Calculated properties

Cu4GaAsO8 in I-4m2, no. 119 was studied in DFT-PBEsol, where its magnetization M equals 0.3 μB/atom.
Within DFT-PBE, FePt2 in I4/mmm, no. 139 is found to have a magnetization M of 1.2 μB/atom.
MgCr7O12 in Im-3, no. 204 was studied in PBE+U, where its magnetization M equals 1.0 μB/atom.
Within DFT (r2SCAN), Ba2SrCr6O15 in C2, no. 5 is found to have a magnetization M of 0.5 μB/atom.